Computed values

We ran r2SCAN on Ta2VMo6 [C2/m] and found that its average QTAIM atomic volume of Ta is 15.6 Å^3, its average QTAIM atomic volume of V is 11.2 Å^3 and its average QTAIM atomic volume of Mo is 16.7 Å^3.
When Cu2PtSr2 [Immm] is calculated with r2SCAN, the n(Pt 5d) per atom summed over filled states is 9.4, the DOS-weighted average of E − E_F over occupied Pt 5d states is -3.07 eV, the n(Cu 3d) per atom summed over filled states is 9.8 and the DOS-weighted average of E − E_F over occupied Cu 3d states is -2.93 eV.
When Mg2RhH5 [P4/nmm] is calculated with r2SCAN, the d_NN(Rh–H) is 1.64 angstrom and the d_NN(Mg–H) is 2.25 angstrom.
We ran r2SCAN on Cu2Pd3Co [P4/mmm] and found that its mass per unit volume is 10.5 g/cm3.